First-principles data

Crystal  Space group  System  Functional  Isotropic hyperfine parameter a for ¹⁷O [MHz]  Axial component of the ¹⁷O hyperfine tensor, (A∥ − A_iso)/2 [MHz]  ¹⁷O quadrupolar coupling constant C_Q [MHz]  N↑ − N↓ in the atom's Voronoi cell [electrons]
quartz (silica)  P3221  iron in an interstitial position, charge +2, spin 2, about C1 symmetry, nucleus: O with 2 Si at 1.67 Å and 1 Fe at 2.01 Å, 2.01 Å from the atom with the most spin, mean of 2 alike  DD-PBE0 on HSE06 geometries  -6.68  -1.49  -4.77  0.047
θ-aluminum oxide  -  missing oxygen atom next to a missing aluminum atom, charge -2, spin 1/2, on the Al site with 4 O at a mean 1.77 Å and the O site with 3 Al at a mean 1.83 Å, about Cs symmetry, nucleus: O with 3 Al at 1.77 to 1.89 Å, 1.86 Å from the atom with the most spin, mean of 2 alike  DD-PBE0 on HSE06 geometries  -17.7  -2.18  3.33  0.018